First-principles data

V<sub>4</sub>CoRh<sub>4</sub> [I4/mmm, no. 139]; r²SCAN; unscreened plasma energy of free electrons 3.16 eV; least unscreened plasma energy over polarisations 2.88 eV; lowest plasmon 11.88 eV; sunlight absorbed by an opaque piece 33 %; daylight through a 10 nm film 8 %; width of hyperbolic range 0.00 eV
Na<sub>3</sub>Li<sub>4</sub>Sn<sub>2</sub> [P-3m1, no. 164]; r²SCAN; electrons per atom (filled shells, Sn 5s) 1.6; band centre from the Fermi level (filled shells, Sn 5s) -6.66 eV; electrons per atom (filled shells, Sn 5p) 4.0; band centre from the Fermi level (filled shells, Sn 5p) -1.15 eV
Sc<sub>5</sub>Pd<sub>4</sub>Au [P4/mmm, no. 123]; r²SCAN; shear modulus 39.0 GPa; Young's modulus 106 GPa; Poisson ratio 0.35; density 7.74 g/cm³; hydrostatic bulk modulus 121 GPa; universal anisotropy index 0.09
Li<sub>2</sub>CrHf<sub>2</sub>S<sub>6</sub> [C2/m, no. 12]; r²SCAN; sizes of spin moments (with spin-orbit coupling, Cr) 3.32 μB
Ca<sub>2</sub>InBiSb [P2<sub>1</sub>/m, no. 11]; r2SCAN+rVV10; interband ε2 (3 eV) 12; interband ε2 (5 eV) 7.4
K<sub>2</sub>In<sub>2</sub>SnO<sub>6</sub> [C2/m, no. 12]; r2SCAN + spin-orbit coupling; valence spin splitting 0.00 meV; valence spin splitting coefficient α 0.00 eV Å; conduction spin splitting 0.00 meV; conduction spin splitting coefficient α 0.00 eV Å
CsHoS<sub>2</sub> [P6<sub>3</sub>/mmc, no. 194]; HSE06 (remark: 4f levels left out); calculated least direct gap 3.78 eV
Sn<sub>2</sub>As<sub>2</sub>Se<sub>5</sub> [P-3m1, no. 164]; r²SCAN; r2SCAN gap without the coupling 0.25 eV
ScNb<sub>2</sub>C<sub>3</sub> [Pnma, no. 62]; r²SCAN; nearest neighbours (Nb–C) 2.21 Å; nearest neighbours (Sc–C) 2.26 Å
Li<sub>4</sub>FeSbO<sub>6</sub> [C2, no. 5]; r2SCAN+U; electron mass (along b) 16 m_e; electron mass (at 16° from a) 31 m_e
ScMgAg<sub>4</sub> [C2/m, no. 12]; r²SCAN; width of hyperbolic range 0.00 eV; mean interband ε2 from 800 to 2500 nm 25
Mn2InO4 [I41/amd]; r2SCAN+U; log moment slope with log volume 0.21; hydrostatic bulk modulus 153 GPa
Ca<sub>2</sub>MgAu<sub>4</sub>Si<sub>3</sub> [P-4m2, no. 115]; r²SCAN; volume 19.5 Å³/atom
Ba<sub>4</sub>ONF<sub>2</sub> [P2/m, no. 10]; r²SCAN; quadrupole coupling size (N) 0.223 MHz; highest NQR line (N) 0.174 MHz
In<sub>4</sub>Ga<sub>5</sub>Sn<sub>2</sub> [P2/m, no. 10]; r²SCAN; width of hyperbolic range 0.00 eV; mean interband ε2 from 800 to 2500 nm 97
YbAg3P2S8 [C2/c]; r²SCAN; electrons per atom (filled shells, Ag 4d) 9.8; band centre from the Fermi level (filled shells, Ag 4d) -3.19 eV; electrons per atom (filled shells, Yb 5d) 1.8; electrons per atom (filled shells, Yb 4f) 13.4; band centre from the Fermi level (filled shells, Yb 4f) -1.33 eV; electrons per atom (filled shells, P 3p) 2.8
U<sub>2</sub>Co<sub>2</sub>In [P4/mbm, no. 127]; r²SCAN; field gradient Vzz (Co) -5.17 ×10²¹ V/m²; field gradient's asymmetry (Co) 0.89; quadrupole coupling size (Co) 52.5 MHz; highest NQR line (Co) 10.3 MHz; field gradient Vzz (In) 7.99 ×10²¹ V/m²; field gradient's asymmetry (In) 0.00
SrY<sub>3</sub>Al<sub>8</sub> [P3m1, no. 156]; r²SCAN; interband ε2 (3 eV) 19; interband ε2 (5 eV) 6.8
ScHfNi<sub>2</sub>Ga<sub>4</sub> [Amm2, no. 38]; r²SCAN; mean Bader charge (Sc) 1.55 e; mean Bader charge (Hf) 1.54 e; mean Bader charge (Ni) -0.90 e; mean Bader charge (Ga) -0.32 e
SrPaO<sub>2</sub>N [I4/mcm, no. 140]; r²SCAN; quadrupole coupling size (N) 1.52 MHz; highest NQR line (N) 1.14 MHz
Pd<sub>2</sub>AgAu [Imma, no. 74]; r²SCAN; nearest neighbours (Ag–Ag) 2.82 Å; nearest neighbours (Pd–Au) 2.82 Å; nearest neighbours (Pd–Pd) 2.82 Å
Sr2RhAuIn4 [Amm2]; r²SCAN; mean Bader charge (Sr) 1.36 e; mean Bader charge (Rh) -1.17 e; mean Bader charge (Au) -1.33 e; mean Bader charge (In) -0.06 e
RbSbTeO6 [P312]; r²SCAN; volume 16.9 Å³/atom
CsAg<sub>2</sub>F<sub>7</sub> [C2/c, no. 15]; r²SCAN; hole mass (along b) 6.1 m_e; hole mass (at 5° from c) 7.3 m_e; hole mass (at 5° from the normal to the bc plane) 10 m_e
LiNb<sub>3</sub>Cl<sub>8</sub> [Cmce, no. 64]; r²SCAN; r2SCAN gap without the coupling 1.01 eV
Ca<sub>2</sub>MnPt<sub>7</sub>P<sub>3</sub> [I-4m2, no. 119]; r²SCAN; states at the Fermi level per eV per atom of its element (Ca 3d) 0.13; states at the Fermi level per eV per atom of its element (Mn 3d) 0.11; states at the Fermi level per eV per atom of its element (Pt 5d) 0.28; states at the Fermi level per eV per atom of its element (P 3p) 0.32
Mn<sub>2</sub>TaGa [P4/mmm, no. 123]; r²SCAN (remark: metallic, and in good metals electrons carry most of the heat); bulk over shear modulus 1.92; longitudinal sound speed 4.69 km/s; transverse sound speed 2.60 km/s; mean sound speed 2.90 km/s; Debye temperature 355 K; minimum lattice thermal conductivity 0.93 W/(m K)
Rb<sub>3</sub>K<sub>2</sub>NaBr<sub>6</sub> [C2/m, no. 12]; r2SCAN+rVV10; formation energy -1.93 eV/atom
Ta<sub>6</sub>NbW<sub>5</sub> [Immm, no. 71]; r²SCAN; bulk modulus 244 GPa
SrAg<sub>2</sub>ZnF<sub>8</sub> [P-1, no. 2]; r²SCAN; field gradient Vzz (Ag) -12.5 ×10²¹ V/m²; field gradient's asymmetry (Ag) 0.45; field gradient Vzz (Sr) 6.24 ×10²¹ V/m²; field gradient's asymmetry (Sr) 0.68; quadrupole coupling size (Sr) 46.0 MHz; highest NQR line (Sr) 7.37 MHz
Cs4BaPu3O12 [R-3]; r2SCAN+U; mean Bader charge (Cs) 0.85 e; mean Bader charge (Ba) 1.64 e; mean Bader charge (Pu) 2.66 e; mean Bader charge (O) -1.09 e
Cu4AgSn [F-43m]; r²SCAN; shear modulus 34.4 GPa; Young's modulus 94.4 GPa; Poisson ratio 0.37; density 9.38 g/cm³; hydrostatic bulk modulus 124 GPa; universal anisotropy index 0.17